Simulation summary

Formula	Symmetry	Theory	Remark	Formation energy [eV per atom]
Co5Pd	Amm2, orthorhombic	SCAN	doubtful: it includes the strain energy of another functional's geometry	0.03